First-principles data

According to r²SCAN+rVV10, tin(II) metaphosphate (SnP2O6) [#61] has an electron mass within layers of 0.86 m_e, an electron density of states mass of 0.85 m_e, an effective density of conduction states at 300 K of 2e+19 per cm³, a distance to the next conduction band of 0.12 eV, a hole mass of 5.1 m_e and a hole mass within layers of 3.8 m_e. According to DFT-r2SCAN, thallium barium indium oxide (TlBa2InO5) [#46] has a hole mass (along c) of 0.44 m_e and a hole mass (along b) of 0.54 m_e. According to DFT-r2SCAN, Ni2Pt3Cu intermetallic [#123] has a calculated band gap with spin-orbit coupling of 0.00 eV. According to r²SCAN+rVV10, Ag5GeTe6 [#12] has an electrons per atom (filled shells, Ag 4d) of 9.8, a band centre from the Fermi level (filled shells, Ag 4d) of -4.56 eV, an electrons per atom (filled shells, Ge 4s) of 1.7, a band centre from the Fermi level (filled shells, Ge 4s) of -8.05 eV, an electrons per atom (filled shells, Ge 4p) of 2.4 and an electrons per atom (filled shells, Te 5s) of 1.9. According to DFT-r2SCAN, Ba2Cu2SeSF2 [#99] has a r2SCAN gap without the coupling of 1.79 eV. According to r²SCAN+rVV10 shifted to the HSE06 gap, Ba2SiPo2S2 [#11] has a calculated onset above band gap of 0.80 eV, an onset of direct absorption at 10 per μm of 2.63 eV, a direct absorption at 589 nm of 0.33 per μm and an efficiency of an ideal solar cell 0.5 μm thick by direct absorption of 13.2 %. At the DFT-r2SCAN level, Ca2MgAu4Ga3 intermetallic [#115] shows a nearest neighbours (Au–Ga) of 2.51 Å, a nearest neighbours (Mg–Au) of 2.68 Å and a nearest neighbours (Ca–Ga) of 3.29 Å. According to DFT-r2SCAN, Mg2Rh5P3 [Cmc21] has a plasma frequency of 2.46 eV, a rms Fermi velocity of 3.36 ×10⁵ m/s, a resistivity times mean free path of 28.3 ×10⁻¹⁶ Ω m², a lowest plasma frequency of 1.24 eV, a highest plasma frequency of 3.26 eV and a resistivity times mean free path along best axis of 16.1 ×10⁻¹⁶ Ω m². According to r²SCAN+rVV10, C4H10N8O8 [#14] has a formation energy of -0.20 eV per atom. At the r²SCAN+rVV10 level, LiVP2Se6 [#5] shows a magnetic moment of 0.20 μB per atom. According to DFT-r2SCAN, scandium nickel silicide (Sc2Ni3Si5) [#36] has an electrons per atom (filled shells, Sc 3d) of 2.1, a band centre from the Fermi level (filled shells, Sc 3d) of -3.13 eV, an electrons per atom (filled shells, Ni 3d) of 8.9, a band centre from the Fermi level (filled shells, Ni 3d) of -3.40 eV, an electrons per atom (filled shells, Si 3p) of 2.9 and a band centre from the Fermi level (filled shells, Si 3p) of -4.69 eV. At the DFT-r2SCAN level, dibismuth trimolybdenum dodecaoxide (Bi2Mo3O12) [#15] shows a bulk modulus of 48 GPa. According to DFT-r2SCAN, calcium platinum hydride (Ca2PtH4) [#59] has a field gradient Vzz (Ca) of -0.70 ×10²¹ V/m², a field gradient's asymmetry (Ca) of 0.62, a quadrupole coupling size (Ca) of 0.690 MHz and a highest NQR line (Ca) of 0.142 MHz. According to r²SCAN+rVV10 shifted to the HSE06 gap, C6H5O7PSSn2 [P-1] has a refractive index at long wavelengths of 1.85, an electronic permittivity of 3.41, a refractive index at 589 nm of 1.90, a birefringence at long wavelengths of 0.199, a birefringence at 589 nm of 0.231 and a Abbe number of 23. At the DFT-r2SCAN level, nickel silicide (Ni3Si2) [#43] shows a states at the Fermi level per eV per atom of its element (Ni 3d) of 0.30 and a states at the Fermi level per eV per atom of its element (Si 3p) of 0.18. According to DFT-r2SCAN, MnFePt3 intermetallic [#15] has a formation energy of -0.44 eV per atom.